Task: estimate the r2SCAN with HSE06 band edges result for an As atom occupying a Se lattice site in LiGeSe2 (space group P-1) (site 2i at 0.29 0.78 0.4) (remark: further charges may be stable).
Answer: (0/-) acceptor level above the valence band 0.91 eV and (0/-) acceptor level below the conduction band 1.15 eV

Q: What does HSE06 give for a pair made of a Si atom occupying an As lattice site and a Be atom occupying a B lattice site in zincblende BAs?
A: The (0/-) acceptor level above the valence band is 0.28 eV, the (0/-) acceptor level below the conduction band is 1.55 eV, the (-/2-) double acceptor level above the valence band is 1.00 eV and the (-/2-) double acceptor level below the conduction band is 0.83 eV.

Task: estimate the HSE06 result for a Ti atom occupying an Al lattice site in AlN (space group P4_2/mnm).
Answer: (+/0) donor level above the valence band 3.35 eV, (+/0) donor level below the conduction band 1.86 eV, (0/-) acceptor level above the valence band 5.01 eV and (0/-) acceptor level below the conduction band 0.20 eV

Q: What does r2SCAN with HSE06 band edges give for a La atom occupying a Sr lattice site in GaSr2GeN (space group P2_1/m) (site 2e at 0.2 0.25 0.97)?
A: The (+/0) donor level above the valence band is 0.47 eV and the (+/0) donor level below the conduction band is 0.02 eV.

Q: What does r2SCAN give for a pair made of a La atom occupying a Zr lattice site and an Al atom occupying a Hf lattice site in ZrHfO4 (space group Pc) (an ordered alloy) (remark: the host may rearrange around Al_Hf–La_Zr(+1); a lower state of Al_Hf–La_Zr(+1) may be missing; Al_Hf–La_Zr(0) can rearrange into a lower defect; the host may rearrange around Al_Hf–La_Zr(0); Al_Hf–La_Zr can rearrange into a lower defect)?
A: The (+/0) donor level above the valence band is 0.26 eV.

Q: What does r2SCAN give for a pair made of a S atom occupying an O lattice site and a Ca atom occupying a Hf lattice site in monoclinic HfO2 (space group P2_1/c) (remark: Ca_Hf–S_O(+4) may not be converged)?
A: The (4+/2+) transition level above the valence band is 0.60 eV.

Q: What does HSE06 give for a H interstitial in rhombohedral SbI3 (space group R-3)?
A: The (+/-) transition level above the valence band is 1.31 eV and the (+/-) transition level below the conduction band is 1.30 eV.

Task: estimate the HSE06 result for a F atom occupying an O lattice site in ilmenite-type VCuO3 (space group R-3) (remark: further charges may be stable).
Answer: (+/0) donor level above the valence band 0.46 eV and (+/0) donor level below the conduction band 0.99 eV

Q: What does HSE06 give for O vacancy in Ga2Al2As2O9 (space group Pbam) (site 2c at 0 0.5 0)?
A: The (2+/0) transition level above the valence band is 2.27 eV, the (2+/0) transition level below the conduction band is 2.73 eV, the (0/-) acceptor level above the valence band is 4.52 eV, the (0/-) acceptor level below the conduction band is 0.48 eV, the (-/2-) double acceptor level above the valence band is 4.57 eV and the (-/2-) double acceptor level below the conduction band is 0.42 eV.

Q: What does r2SCAN+rVV10 with HSE06 band edges give for a Cl atom occupying a S lattice site in GaS (space group R-3m)?
A: The (+/-) transition level above the valence band is 1.64 eV and the (+/-) transition level below the conduction band is 0.78 eV.

Task: estimate the r2SCAN with HSE06 band edges result for a vacant O site in Ga3O7P (space group R3m) (site 9b at 0.23 0.77 0.2) (remark: further charges may be stable).
Answer: (2+/0) transition level above the valence band 3.12 eV and (2+/0) transition level below the conduction band 2.31 eV

Task: estimate the HSE06 result for a pair made of a Hf atom occupying an Al lattice site and a F atom occupying an O lattice site in sapphire (Al2O3) (remark: some electrons of F_O–Hf_Al(-3) may be the host's own; some electrons of F_O–Hf_Al(-4) may be the host's own).
Answer: (3-/4-) transition level above the valence band 7.95 eV and (3-/4-) transition level below the conduction band 0.15 eV